## Ba$_5$InAl$_5$ (space group P$\bar{6}$m2)
r2SCAN results
ΔE$_f$: -0.35 eV atom⁻¹

## IrPdZnIn (space group Pmmm)
r2SCAN results
ΔE$_f$: -0.35 eV atom⁻¹

## La$_3$Mn$_2$Si$_2$N$_3$ (space group I4/mmm)
r2SCAN results
ΔE$_f$: -1.13 eV atom⁻¹

## MgRuCuZn (space group Pmmm)
r2SCAN results
ΔE$_f$: -0.09 eV atom⁻¹

## MgPd$_2$Sb$_2$ (space group Pmmn)
r2SCAN results
ΔE$_f$: -0.45 eV atom⁻¹

## Zr3Cr2Mn7 (space group R-3m)
r2SCAN results
ΔE$_f$: -0.03 eV atom⁻¹

## MgCoIrSn (space group F$\bar{4}$3m)
r2SCAN results
ΔE$_f$: -0.22 eV atom⁻¹

## K$_3$NpCl$_6$ (space group P2$_1$/c)
r2SCAN+U results
ΔE$_f$: -2.33 eV atom⁻¹

## KCmW$_2$O$_8$ (space group C2/c)
r2SCAN results
ΔE$_f$: -2.71 eV atom⁻¹

## La2MoO4(SeO3)2 (space group P-1)
r2SCAN results
ΔE$_f$: -2.31 eV atom⁻¹

## La$_2$Pt$_3$AuGe$_4$ (space group P$\bar{4}$m2)
r2SCAN results
ΔE$_f$: -0.95 eV atom⁻¹

## C$_2$H$_6$Br$_2$S (space group P2$_1$/c)
r2SCAN+rVV10 results
ΔE$_f$: -0.20 eV atom⁻¹

## RbWF$_6$ (space group P$\bar{1}$)
r2SCAN+U results
ΔE$_f$: -2.96 eV atom⁻¹
lab value: RbWF6 (phase not stated): formation enthalpy = -2236 kJ/mol (single crystal)

## Sr$_3$Sm$_2$UN$_6$ (space group C2/m)
r2SCAN results
ΔE$_f$: -1.46 eV atom⁻¹

## K$_3$Zn$_2$NiF$_9$ (space group P$\bar{3}$m1)
r2SCAN+U results
ΔE$_f$: -2.79 eV atom⁻¹

## LaYAs (space group I4/mmm)
r2SCAN+rVV10 results
ΔE$_f$: -1.13 eV atom⁻¹

## Ti$_2$AlSi$_3$ (space group Amm2)
r2SCAN results
ΔE$_f$: -0.55 eV atom⁻¹

## LiPr(SO$_4$)$_2$ (space group P2$_1$/c)
r2SCAN results
ΔE$_f$: -2.23 eV atom⁻¹

## SrCuGa$_2$Al (space group I$\bar{4}$m2)
r2SCAN results
ΔE$_f$: -0.40 eV atom⁻¹

## CeHS (space group P6$_3$/mmc)
r2SCAN results
ΔE$_f$: -1.77 eV atom⁻¹

## Y$_3$Co$_8$Al (space group R3m)
r2SCAN results
ΔE$_f$: -0.12 eV atom⁻¹

## La$_3$Pd$_2$Ge$_3$ (space group Cmcm)
r2SCAN results
ΔE$_f$: -1.01 eV atom⁻¹

## Ca4SiP4 (space group P42/nmc)
r2SCAN results
ΔE$_f$: -1.20 eV atom⁻¹

## RbVSe$_2$ (space group Fddd)
r2SCAN+rVV10 results
ΔE$_f$: -1.14 eV atom⁻¹